Calculated properties

Compound	Symmetry	Case	Theory	Result
SbGaO2S	P4mm, #99	-	PBEsol	B0 106 GPa
CaZrN2	R-3m	at 8 GPa	M06-SX	computed Eg^dir 2.351 eV